We ran DFT-PBEsol on orthorhombic CaMnFeC2 in Fdd2, #43 and found that its energy of formation is -0.2 eV/atom.